- Ba2BN2F (Pnma, orthorhombic), holes in the valence band: r²SCAN + SOC S (300 K, doping 1e+18 cm⁻³) 611 μV/K, S (300 K, doping 1e+19 cm⁻³) 414 μV/K, S (300 K, doping 1e+20 cm⁻³) 225 μV/K, S (300 K, doping 1e+21 cm⁻³) 93 μV/K
- CaScO(BO3) (Pnma, orthorhombic), holes in the valence band: r²SCAN + SOC S (300 K, doping 1e+18 cm⁻³) 645 μV/K, S (300 K, doping 1e+19 cm⁻³) 447 μV/K, S (300 K, doping 1e+20 cm⁻³) 255 μV/K, S (300 K, doping 1e+21 cm⁻³) 89 μV/K